Calculated properties

| formula | system | theory | remark | result |
|---|---|---|---|---|
| α-cristobalite SiO₂(101) with a single-silanol surface concentration of 4.9 × 10¹⁴ cm⁻² | reaction Zr-O-H* + GaMe3 → Zr-O-GaMe2* + CH4 (next cycle's ligand exchange; following O-H* + ZrCl4 → O-ZrCl3* + HCl and then O-ZrCl3* + H2O → O-ZrCl2(OH)* + HCl and then O-ZrCl2(OH)* + H2O → O-ZrCl(OH)2* + HCl and then O-ZrCl(OH)2* + H2O → O-Zr(OH)3* + HCl; the grafted Zr is bonded to one O and one OH of the surface), 1.63 nm² surface cell | transition-state theory on r2SCAN+rVV10 | this method missed its lab check on barriers | log10 of the rate constant of crossing the barrier in s⁻¹ (from the adsorbed state, 300 °C) 6.2; log10 of the rate constant of crossing the barrier in s⁻¹ (from the adsorbed state, 400 °C) 7.1 |
| amorphous Si₃N₄ surface terminated with 4.3 NH₂ and 4.3 NH per nm² | etch step (*N)Si(OH)3 + H2O(g) → *NH + Si(OH)4(g) (H2O breaking the last Si-N back bond; once the site has reacted with 2 H2O), at the silicon atom originally bound to oxygen at 1.62, 1.64 and 1.64 Å and to nitrogen at 1.75 Å, with the 1.75 Å bond being cleaved, 1.16 nm² slab model | transition-state theory on HSE06-D3(BJ)//r2SCAN+rVV10 with a CCSD(T) cluster correction | r2SCAN+rVV10 missed its lab check on barriers; its edge-sharing tetrahedra may be unusually reactive; one patch of a glass that a learned potential made; one site of one small amorphous model; the surface is metastable, as it has a lower form | log10 of the rate constant of crossing the barrier in s⁻¹ (from the adsorbed state, 25 °C) -18.3; log10 of the rate constant of crossing the barrier in s⁻¹ (from the adsorbed state, 250 °C) -5.2; log10 of the rate constant of crossing the barrier in s⁻¹ (from the adsorbed state, 600 °C) 1.7 |